According to MACE-MPA-0 (machine-learned potential), Cs2MoNaF6 [No. 225] has a bulk elastic modulus of 38 GPa.